{"compound": "thulium cobalt boride TmCo₃B₂", "space_group": "P6/mmm", "method": "DFT-r2SCAN", "modulus of rigidity (G) [GPa]": 144, "Young's modulus [GPa]": 354, "Poisson's ratio σ": 0.23, "ρ_calc [g/cm³]": 9.69, "inverse volume compressibility [GPa]": 218, "universal elastic anisotropy (AU)": 0.10}
{"compound": "strontium nickel germanide Sr₂NiGe₃", "space_group": "Pmm2", "method": "DFT-r2SCAN", "modulus of rigidity (G) [GPa]": 38.0, "Young's modulus [GPa]": 93.8, "Poisson's ratio σ": 0.24, "ρ_calc [g/cm³]": 5.30, "inverse volume compressibility [GPa]": 57.6, "universal elastic anisotropy (AU)": 0.35}